Computed values

the gas-phase reaction SiCl3(NHiPr) → SiHCl3 + HN=CMe2 was studied in ωB97M(2)//PBE0-D3(BJ) (remark: not checked against measurements), where its activation enthalpy at 298 K (one step) equals 285.7 kJ/mol.
the perovskite compound SrTiO3 ((001) film at 0% biaxial strain, space group Cc, pseudocubic axes a ≤ b, single domain at 0 K and fixed strain) was studied in r2SCAN+rVV10 with PBEsol's Born charges and ε∞ (remark: this method missed its lab check; functionals disagree on how polar it is; seems to include a switch that may be irreversible; the cell is polar, so this may be a frozen ferroelectric's response; its symmetry isn't settled; omits the quantum motion that keeps real SrTiO3 non-polar), where its permittivity between fields of ±1 MV/cm (normal to the film) equals 247, its polarization induced by 1 MV/cm (normal to the film, in the stiffer sense) equals 13.50 μC/cm² and its energy density stored at 1 MV/cm (normal to the film, in the stiffer sense) equals 4.90 J/cm³.
Within PBEsol + Landauer transport, the C54 TiSi2(001) / 7 atomic planes of N-terminated rock-salt TaN(111) / C54 TiSi2(001) junction (listed from the bottom up, matched at 3:7:3 surface cells, strained by up to 0.4%, each crystal's close-packed rows turned from the last one's by 18° then 18°, with a the shortest axis and c the longest) (remark: the same calculation in r2SCAN missed its lab check on sharp joins of pure metals; an idealized interface) is found to have a specific resistance of 3.54 fΩ m², a mean electron reflection probability of 65.6 % and a Landauer conductance per area of 0.1853 ×10¹⁵ S/m².
the gas-phase dissociative electron attachment e⁻ + GeMeCl → GeCl⁻ + CH3 was studied in ωB97M-V//ωB97X-D3(BJ) (remark: not checked against measurements), where its thermochemical threshold energy at 0 K equals 1.49 eV.
Within RPBE//rev-vdW-DF2, the reaction Ti(CH3CH(CH3)O)4* → Ti(CH3CH(CH3)O)3(CH3C(CH3)O)* + H* on N/Ti-terminated TiN(100) (remark: the barrier may be too low, as DFT didn't follow the whole path) is found to have an activation barrier from the adsorbed reactant of 1.76 eV and an energy of the transition state relative to the gas-phase reactant of 1.43 eV.
Within ωB97M-V//PBE0-D3(BJ), the gas-phase reaction Al(CH3CH(CH2)CH3)2(EtCp) → AlH(CH3CH(CH2)CH3)(EtCp) + CH3C(CH2)CH3 (remark: this method missed its lab check) is found to have a reaction enthalpy at 298 K of 103.6 kJ/mol.
H transfer to the surface (SiH3Cl* → SiH2Cl* + H*) on the Si-terminated (112) slab of tetragonal MoSi2 with a preadsorbed O layer of 12.1 atoms nm⁻² (1.24 nm² cell) was studied in optB88-vdW//rev-vdW-DF2 (remark: not checked against measurements; the surface itself rearranges; the layer has a lower arrangement that the search missed; may include a further rebuilding of the surface), where its reaction energy (each species adsorbed separately) equals -0.06 eV.
interstitial hydrogen in amorphous indium gallium oxide (In:Ga = 2:1) (charge -1, as a hydroxyl whose O is bonded to Ga at 2.03 Å, Ga at 2.12 Å, In at 2.24 Å, with the next O 1.7 Å from H) was studied in r²SCAN (remark: a learned potential made the glass; this method's wavenumbers just missed their lab check), where its harmonic O-H stretch wavenumber equals 3363 cm-1, its O-H bond length equals 0.981 Å and its Bader charge of H equals 0.61 e.
Within rev-vdW-DF2, RuCl* + H* -> Ru* + HCl* on ruthenium(0001) (remark: this method puts whole depositions too far uphill) is found to have a reaction energy (each species adsorbed separately) of 1.87 eV.
Within r2SCAN+rVV10, a vacancy of As in free-standing monolayer arsenene (buckled honeycomb) (remark: depends on the cell's size; not checked against measurements) is found to have a formation energy when neutral (from solid As) of 2.01 eV and a formation energy when neutral (with As from the monolayer itself) of 2.10 eV.
Interstitial Al in Pt2Al3 (P-3m1) was studied in r2SCAN + dilute-defect thermodynamics (remark: not checked against measurements), where its effective formation energy at low temperature (stoichiometric crystal) equals 1.49 eV.
Within DD-RSH-CAM, Re(Mo) in 2H-molybdenum(IV) selenide is found to have a zero phonon line (hole capture at charge 0) of 0.92 eV, a relaxation energy (hole capture at charge 0) of 0.19 eV, a mean phonon energy (hole capture at charge 0) of 20 meV, a lower bound on the Huang Rhys factor (hole capture at charge 0) of 9.8, a classical barrier to nonradiative capture (hole capture at charge 0) of 0.68 eV and an emission peak if radiative (hole capture at charge 0) of 0.73 eV.
gaseous BClI2 (name: chlorodiiodoborane) was studied in ωB97M-V//ωB97X-D3(BJ), where its change in the cation's energy on relaxing from the neutral's geometry (the cation is rearranged) equals -0.31 eV and its change in the anion's energy on relaxing from the neutral's geometry equals -0.38 eV.
An O atom (neighbours Ga at 1.86 Å (which has 5 O), Zn at 1.89 Å (3 O), Zn at 1.99 Å (4 O), Zn at 2.40 Å (4 O); 2.38 Å from the defect) at an O vacancy holding two H (charge +1; as two H on metals; the missing O was bonded to 2 Ga and 2 Zn; nearest metals Ga at 2.0 Å, Zn at 2.0 Å, Zn at 2.3 Å, Ga at 2.4 Å and Ga at 3.3 Å) in amorphous oxide of Ga and Zn in the atomic ratio 5:1 was studied in HSE06 on r2SCAN geometries (remark: a learned potential made the glass; this form is never the stable one in HSE06), where its isotropic ¹⁷O hyperfine coupling equals -27.0 MHz, its principal ¹⁷O hyperfine value (smallest in size) equals 6.0 MHz, its principal ¹⁷O hyperfine value (middle in size) equals 6.0 MHz and its principal ¹⁷O hyperfine value (largest in size) equals -94.0 MHz.
Within GGA-PBEsol, copper cluster (n = 3) on a bare alpha-phase Al2O3(0001) substrate (unreacted with the surface) (remark: the same calculation in r2SCAN+rVV10 missed its lab check; the flat form isn't level) is found to have an energy of the heaped or upright form less the flat-lying form of 0.30 eV.
Within PBEsol on rescaled r2SCAN geometries, a freestanding 1.18 nm thick membrane with (111) surface orientation, made of scandium trialuminide (Pm-3m) (5 atomic layers, with 3.5 N atoms/nm² adsorbed in an ordered layer on the top face, 300 K, current along [10-1]) (remark: not checked against measurements) is found to have a ballistic conductance per width (Fermi level shifted by -0.2 eV) of 5.31 G₀/nm, a ballistic conductance per width (Fermi level shifted by -0.1 eV) of 5.37 G₀/nm, a ballistic conductance per width (Fermi level shifted by +0.1 eV) of 4.55 G₀/nm and a ballistic conductance per width (Fermi level shifted by +0.2 eV) of 5.17 G₀/nm.
an adatom of Sb on free-standing monolayer 1T-ZrSe2 was studied in HSE06 (remark: not checked against measurements), where its binding energy of the free neutral atom to the sheet (positive if bound) equals 0.60 eV.
Within r2SCAN+rVV10, AlMe2Cl adsorbed on bare amorphous InGaZnO4 (coverage 0.86 per nm², intact) (remark: one small patch, and a learned potential made the glass; at best metastable, as a reacted form is lower in r2SCAN+rVV10) is found to have a net Bader charge on the adsorbate of 0.15 e and a vacuum level shift on adsorption of -0.15 eV.
Within r2SCAN+rVV10, an unsupported 6-cation-layer ZrO2 (100) slab cleaved from the monoclinic P21/c phase (with 1 H2O taken up on each face per 28 Å² cell) (remark: not checked against measurements) is found to have an energy relative to the bulk monoclinic (P21/c) phase and free H2O at 0 K of 249.3 meV per cation.
Within LDA, monoclinic ZrO2 of space group P21/c doped with Y at a 12.5% cation-site fraction and F at a 6.25% anion-site fraction (stress-free, one quasi-random Zr28Y4O60F4 cell) (remark: not checked against measurements) is found to have an energy relative to the polar Pca21 phase of -32.1 meV per formula unit.
the aqueous species CrF(OH)3(H2O)2⁻ (octahedral, quartet) was studied in B3LYP-D4/C-PCM with 12 explicit outer waters, where its mean bond length from Cr to F equals 1.970 Å, its mean bond length from Cr to hydroxide equals 1.951 Å, its mean bond length from Cr to water equals 2.089 Å, its number of hydrogen bonds donated to the outer waters equals 5 and its number of hydrogen bonds accepted from the outer waters equals 9.
Within r2SCAN-D4//PBE0-D3(BJ), the gas-phase reaction [BCl2(OH)]2 → 2 BCl2(OH) (remark: not checked against measurements; the dimer is a loose pair) is found to have a dissociation enthalpy at 298 K of 22.7 kJ/mol.
Within rev-vdW-DF2//r2SCAN+rVV10, the reaction AsH3(g) → AsH2* + H* (dissociative adsorption) at the two atoms of one dimer (bare Si and bare Si) on 2×1-reconstructed Si(001), otherwise Cl-terminated (2.36 nm² cell) (remark: r2SCAN+rVV10 missed its lab check on barriers) is found to have an activation barrier (from the adsorbed state) of 0.52 eV, a transition-state energy (relative to the separated reactants) of -0.53 eV and a reverse barrier of 1.90 eV.
the Al(C2H5)3* + RhCl3* → Al(C2H5)3Cl* + RhCl2* step on the (110) surface of RhAl with mixed Al/Rh termination was studied in harmonic transition-state theory on optB88-vdW//rev-vdW-DF2 (remark: the same calculation in rev-vdW-DF2 missed its lab check on barriers; only an estimate, as no saddle converged), where its log10 of the forward rate constant in s⁻¹ (200 °C, per site at unit coverages) equals 4.5, its log10 of the forward rate constant in s⁻¹ (300 °C, per site at unit coverages) equals 5.7, its log10 of the forward rate constant in s⁻¹ (400 °C, per site at unit coverages) equals 6.4 and its log10 of the backward rate constant in s⁻¹ (300 °C, per site at unit coverages) equals 1.7.
Within LDA, wurtzite-type AlN with lutetium substituted on 16.7% of the cation sites ((0001) film at -3% biaxial strain, one quasi-random Al40Lu8N48 cell, single domain) (remark: not checked against measurements) is found to have an elastic constant C11 of 363 GPa, an elastic constant C12 of 175 GPa, an elastic constant C13 of 135 GPa, an elastic constant C33 of 355 GPa and an elastic constant C44 of 79 GPa.
Within RPBE//rev-vdW-DF2, the reaction Ni(iPr-amd)2* → Ni(CH3CH(CH2)NC(CH3)NCH(CH3)CH3)(iPr-amd)* + H* on Al/Ni-terminated NiAl(110) (iPr-amd: N,N'-diisopropylacetamidinate) (remark: this method puts whole depositions too far uphill) is found to have a reaction energy (each species adsorbed separately) of -0.17 eV.
Within r2SCAN with semicore states, an In atom (bonded to 6 O at 2.08 to 2.61 Å) in amorphous oxide with a metal composition of In:Ga:Zn = 5:1:6 (defect-free, quenched sample 1) (remark: such values missed their lab check, which had only other elements; a learned potential made the glass) is found to have a quadrupole coupling C_Q of ¹¹⁵In of 355 MHz.
C at the coherent twin boundary of a Σ3 (111)[1-10] symmetric tilt bicrystal of fcc Cu (1.51 solute atoms per nm²) was studied in r²SCAN (remark: this method missed its lab check; the solute's site lies off the boundary plane), where its segregation energy from its most stable site in bulk Cu (negative if bound) (most stable site) equals -0.04 eV.
W (Im-3m) (in biaxial tension in (100), equal strains in the plane, free along its normal) was studied in r²SCAN, where its strain normal to the plane (at 0.8% biaxial strain) equals -0.6 %, its strain normal to the plane (at 2% biaxial strain) equals -1.4 %, its strain normal to the plane (at 4% biaxial strain) equals -2.7 %, its strain normal to the plane (at 6% biaxial strain) equals -4.0 %, its strain normal to the plane (at 8% biaxial strain) equals -5.5 % and its strain normal to the plane (at 9% biaxial strain) equals -6.5 %.
Within r2SCAN-D4//ωB97X-D3(BJ), the gas-phase dissociative electron attachment e⁻ + SiF4(PMe3) → SiF4⁻ + PMe3 (remark: not checked against measurements) is found to have a thermochemical threshold energy at 0 K of 0.50 eV.
YSi2 (P6/mmm) (r2SCAN structure) was studied in r2SCAN + Boltzmann transport with a constant mean free path (remark: not checked against measurements; the lattice has imaginary phonons at 295 K in one or more functionals), where its transverse orbital magnetoresistance Δρ/ρ (averaged over three axes, with field times mean free path at 100 T nm) equals 1.2 %, its transverse orbital magnetoresistance Δρ/ρ (averaged over three axes, with field times mean free path at 1000 T nm) equals 35 %, its longitudinal orbital magnetoresistance Δρ/ρ (averaged over three axes, with field times mean free path at 100 T nm) equals 0.87 % and its longitudinal orbital magnetoresistance Δρ/ρ (averaged over three axes, with field times mean free path at 1000 T nm) equals 20 %.
the gas-phase reaction Ir(C5Me5)(C2H4)2 + NH3 → Ir(NH2)(C2H4)2 + C5Me5H was studied in transition-state theory on r2SCAN-D4//ωB97M-V (remark: not checked against measurements; the saddle lies below the separated products; the barrier from the reactants' complex may be much higher), where its log10 of the rate per molecule in s⁻¹ under 100 Pa of the co-reactant (200 °C) equals -17.3, its log10 of the rate per molecule in s⁻¹ under 100 Pa of the co-reactant (300 °C) equals -14.0 and its log10 of the rate per molecule in s⁻¹ under 100 Pa of the co-reactant (400 °C) equals -11.7.